Simulation summary

* Ga5AlAs6 in P31m: PBEsol (remark: without LO-TO splitting) ω_max(Γ) 346 cm-1
* GaAl4BAs6 in Cm: PET-OMat-S+D3(BJ) (machine-learned potential) volume per atom 21.2 Å3/atom
* GaZrCa in P4/nmm, No. 129: r2SCAN ab-plane electron-phonon resistivity at 300 K 38.75 μΩ-cm, phonon-limited resistivity along the c axis at 300 K 294.8 μΩ-cm, electron-phonon mass enhancement parameter λ 0.433, electron MFP at 300 K 3.994 nm
* In6P3AsSb2 in P3m1, No. 156: HISS calculated lowest direct bandgap 0.231 eV